First-principles data

monoclinic (P21/c) HfO2 with Si on 6.25% of the cation sites, with the dopants filling adjacent cation planes in turn, normal to the polar phase's c axis, stress-free, Hf30Si2O64 cell by DFT-r2SCAN (remark: not checked against measurements) → ε∞ (mean) 4.46
amorphous mixed oxide of indium, gallium and zinc in the atomic proportions 4:1:1, O atom (bonded to 3 In and 1 Ga at 1.97 to 2.35 Å), defect-free, quenched sample 4 by r²SCAN with semicore states (remark: such values missed their lab check; a learned potential made the glass) → ¹⁷O NMR quadrupolar coupling parameter C_Q 2.27 MHz
single gas-phase pair of neutral C and Ba atoms, lowest electronic state found, spin-unrestricted by scalar-relativistic r²SCAN → S² expectation value at an internuclear distance of 0.15 Å 2.00, S² expectation value at an internuclear distance of 0.2 Å 2.00, S² expectation value at an internuclear distance of 0.25 Å 2.00, S² expectation value at an internuclear distance of 0.3 Å 0.00, S² expectation value at an internuclear distance of 0.35 Å 0.00, S² expectation value at an internuclear distance of 0.4 Å 0.00
aqueous-phase scission of the silicon–germanium bond in Si(GeH3)(OH)2-GeH3 (a molecular model for SiGe) by NH3, 3 further explicit waters, etchant at 1 mol/L, associative path by ωB97M-V/SMD//B3LYP-D4 (remark: this method missed its lab check; ωB97M-V's barriers for Ge and SiGe are far above those from measured etch rates) → gas-phase electronic contribution to ΔG‡ at 25 °C 49.3 kJ/mol, continuum solvation correction ΔΔG_solv to the free-energy barrier at 25 °C -33.7 kJ/mol, zero-point energy contribution to the Gibbs free energy of activation at 25 °C 0.2 kJ/mol, thermal contribution to the activation enthalpy (excluding zero-point energy) at 25 °C -4.8 kJ/mol, entropy correction (-TΔS) to the Gibbs activation energy at 25 °C 63.2 kJ/mol
F_O in a-InGaZnO4, at an O site originally bonded to Ga at 2.02 Å, In at 2.11 Å, In at 2.16 Å, In at 2.29 Å by HISS (remark: a learned potential made the glass; not checked against measurements; one site in one model) → (-/+) defect level below the bottom of the conduction band -1.31 eV
conversion of Zn(OH)(OSn(OH)3)(H2O)2 into SnF(OH)3 and Zn(OH)2(H2O)2 by reaction with HF in water, undissociated molecules at 1 mol/L in pure water, no explicit solvent by DLPNO-CCSD(T)/CBS//B3LYP-D4 plus ωB97M-V/SMD solvation (remark: checked against only a few measurements; the continuum hydrates HF too weakly) → free energy of reaction ΔGr (T = 25 °C) -21.7 kJ/mol
ZnCl⁻ + GeH3⁺ ion-pair channel of gas-phase Zn(GeH3)Cl under electron impact by PBE0-D3(BJ)//ωB97X-D3(BJ) (remark: not checked against measurements) → thermochemical reaction threshold ΔE(0 K) 8.87 eV
zero-bias MIM junction of FE Hf0.5Zr0.5O2(111) (Pca2_1) with Ru(0001) on both sides, 6 cation planes thick, ordered alloy, hcp Ru strained to fit the film, abrupt single-domain model, polarization counted from cubic fluorite, polarized from bottom to top, with one added O atom in the top electrode, one per 45 Å², neutral cell, planes counted from the interface that the polarization points away from by r²SCAN+rVV10 (remark: not checked against measurements) → PDOS of cation plane 1 at the Fermi level 0.089 per eV per cation, PDOS of cation plane 2 at the Fermi level 0.0052 per eV per cation, PDOS of cation plane 3 at the Fermi level 0.00026 per eV per cation, PDOS of cation plane 4 at the Fermi level 0.00029 per eV per cation, PDOS of cation plane 5 at the Fermi level 0.0054 per eV per cation, PDOS of cation plane 6 at the Fermi level 0.11 per eV per cation
Cu2O(100) with 5.6 bridging OH/nm² (model of native copper oxide), reaction Hf(NMe2)4 → Hf(NMe2)3* + NMe2* (Hf(NMe2)4 = tetrakis(dimethylamido)hafnium) at a full inhibitor layer of ethanol (bound by EtOH + OH* → C2H5O* + H2O; 5.6 per nm²), less one molecule per cell,, 1.43 nm² cell by r²SCAN+rVV10 (remark: not checked against measurements; other bonds change too) → reaction energy to the adsorbed products, relative to the separated reactants 0.40 eV
alpha-arsenic triselenide, O incorporated on the Se sublattice (O_Se), on the 4e site with 2 As neighbours at a mean 2.41 Å by r²SCAN+rVV10 with HSE06 band edges (remark: a lower state may be missing; a charge may not be stable; the carriers may be the host's own; a further charge may be stable) → lowest thermodynamically stable charge state -2 e
indium phosphide, vacancy–vacancy defect pair (V_P–V_In), charge -1, spin 1/2, about C3v symmetry, nucleus: In with 3 P at 2.53 to 2.54 Å, with the most spin, mean of 3 alike by r²SCAN on HSE06 geometries (remark: this charge is never the stable one) → spin-up minus spin-down electron count in the atom's Voronoi cell 0.199 electrons
gaseous dicobalt octacarbonyl (Co2(CO)8), C atom (bonded to O and 2 Co; one of 8 alike), isolated molecule by r²SCAN ΔSCF on r²SCAN+rVV10 geometries → C 1s binding energy (referenced to the vacuum level, calibrated to one measured line) 293.29 eV, ΔEB(C 1s) relative to C bound to 4 H in CH4(g) 2.45 eV, initial-state term of ΔEB(C 1s) relative to C attached to 4 H in CH4 gas 4.39 eV, final-state effect on the C 1s core-electron binding energy shift from C bonded to 4 H in gaseous CH4 -1.94 eV
zinc-blende phase of AlN in which hafnium substitutes for 8.33% of the cations and carbon for 8.33% of the anions, stress-free, one quasi-random Al44Hf4C4N44 cell by DFT-r2SCAN (remark: not checked against measurements) → lattice parameter a 4.434 Å
HfO2 (space group Pca21), Al on Hf's site, charge 0, spin 1/2, about C1 symmetry, nucleus: O with 1 Al at 1.97 Å and 2 Hf at 2.36 to 2.44 Å, with the most spin by DFT-HSE06 (remark: a lower, rearranged state exists; the electron may be partly the host's own) → isotropic ¹⁷O HFCC -50.5 MHz, ¹⁷O dipolar hyperfine coupling T (A∥ = a_iso + 2T) -124 MHz, e²qQ/h for ¹⁷O -13.3 MHz, asymmetry parameter η 0.29, spin-up minus spin-down electron count in the atom's Voronoi cell 0.822 electrons, site-projected net spin of s character (PAW sphere) 0.012 electrons
Gd substituting for Al at the 180° domain wall on (10-10) in wurtzite AlN, the zigzag inversion boundary IDB*, charge 0, one defect per 93 Å² of wall, wall moving held flat by HSE06 on r²SCAN+rVV10 geometries (remark: not checked against measurements) → ΔE‡ of the domain-wall step through the defect, easier direction 3.276 eV, activation energy for the domain wall to step through the defect (harder direction) 3.385 eV, highest overall energy barrier for domain-wall motion past the defect in the easier direction 3.367 eV, maximum cumulative energy rise as the domain wall passes the defect, harder direction 3.399 eV, domain-wall propagation barrier in the absence of the defect, at equal wall area 3.071 eV
hydrogen-passivated silicon (001) 2×1 surface at −3.0% strain parallel to the surface, reaction H* + H* → H2(g) (recombinative desorption; both atoms leave one Si atom) with both atoms from the first of two neighbouring top atoms that aren't dimerised (SiH-H and SiH-H), 2.22 nm² cell by HSE06-D3(BJ)//r²SCAN+rVV10 (remark: not checked against measurements) → reaction energy to the separated products 1.64 eV, ΔE_rxn (adsorbed products, before desorption) 1.58 eV, desorption energy of the gaseous product 0.07 eV